DFT results

r2SCAN+rVV10 predicts that benzaldehyde adsorbed on dried amorphous SiO2, with strained, exposed Si and 1.4 free OH per nm² (coverage 0.69 per nm², intact) (remark: this method missed its lab check; one small patch, and a learned potential made the glass; the surface is metastable, as it has a lower form; at best metastable, as a reacted form is lower in r2SCAN+rVV10) has an E_slab+ads − E_slab − E_ads,free of -1.49 eV.

HSE06-D3(BJ) on r2SCAN+rVV10 geometries predicts that a 3-layer stack of H-MoTe2 in AbA BcB CbC stacking (sites lettered from the bottom, anions in capitals) (remark: not checked against measurements) has an electrostatic potential jump from the vacuum below to the vacuum above of -51.6 mV and a 2D sheet polarization normal to the plane (positive toward the top) of -0.457 pC/m.

r2SCAN+rVV10//rev-vdW-DF2 gives SiH₂I adsorbed on Si-terminated CoSi₂(111) with 16.1 × 10¹⁴ atoms/cm² of predeposited Si (1.12 nm² cell) (remark: the same calculation in rev-vdW-DF2 missed its lab check on clean surfaces) an E_form (ref. SiH₄(g), HI(g), H₂(g)) of -1.64 eV and an E_ads − E_ads(clean surface), positive if weaker of 0.32 eV.

LAK + Landauer transport gives the Σ41 (540)[001] symmetric tilt grain boundary in rock-salt TiN (remark: the same calculation in r2SCAN missed its lab check on pure metals' clean boundaries; a lower structure may exist) a resistance–area product (RA) of 0.636 fΩ m², a mean probability of electron backscattering at the interface of 44.5 % and a Landauer conductance per unit cross-sectional area of 0.6993 ×10¹⁵ S/m².

harmonic transition-state theory on RPBE//rev-vdW-DF2 predicts that the reaction TaH* → Ta* + H* on N-terminated ε-TaN(10-11) has a log₁₀ of the forward rate constant k_f (s⁻¹) at 200 °C of 6.3, a log₁₀ of the forward rate constant k_f (s⁻¹) at 300 °C of 7.5, a log₁₀ of the forward rate constant k_f (s⁻¹) at 400 °C of 8.3 and a log₁₀(k_−1/s⁻¹), reverse step, per site with θ = 1 for each reacting adsorbate, T = 300 °C of 9.3.

r2SCAN gives an O atom (bonded to 1 In, 1 Ga and 1 Zn; 1.66 Å from the defect) at interstitial H (charge -1; as a hydroxyl; nearest metals Zn at 2.3 Å, Ga at 2.5 Å, Zn at 2.8 Å, Ga at 2.9 Å and Ga at 3.2 Å) in amorphous InGaZnO4 (remark: such values missed their lab check; a learned potential made the glass; it may ionize in a larger cell; metals trap two of the electrons, and in HSE06 such forms are almost never as stable as charge +1; includes a lasting rearrangement of the glass) a ¹⁷O NMR quadrupolar coupling parameter C_Q of 3.16 MHz and an EFG asymmetry parameter η of 0.43.

HSE06 ΔSCF on r2SCAN geometries predicts that Ge on Ga's site next to a vacancy of O in β-Ga2O3 in C2/m (charge +1, on the O site with 3 Ga at 1.84 to 1.94 Å and the Ga site with 4 O at 1.84 to 1.87 Å, atom: O with 1 Ge at 1.84 Å and 2 Ga at 1.88 to 2.00 Å, 1.8 Å from the defect) (remark: such values missed their lab check) has an O 1s BE shift referenced to the same crystallographic site in the pristine host of 0.54 eV and an O 1s core-level shift with respect to the site-averaged pristine bulk value of 0.67 eV.

transition-state theory on rev-vdW-DF2//r2SCAN+rVV10 predicts that the ligand transfer F* + Ga(CH3)3 → CH3* + GaF(CH3)2, which hands CH3 to a top Zn atom (originally bonded to 4 F and 1 O) on fluorinated wurtzite ZnO(10-10), with 11.9 F per nm² (1.34 nm² cell) (remark: r2SCAN+rVV10 missed its lab check on barriers; a higher saddle may lie on the way; a lower path may exist; the barrier may be largely the molecule's release from another site; the products lie above the transition state; the surface is metastable, as it has a lower form) has a log10 of the rate coefficient in s⁻¹ for crossing the activation barrier from the adsorbed state, 150 °C of 10.2, a log10 of the rate coefficient in s⁻¹ for crossing the activation barrier from the adsorbed state, 250 °C of 10.6 and a log10 of the rate coefficient in s⁻¹ for crossing the activation barrier from the adsorbed state, 350 °C of 10.9.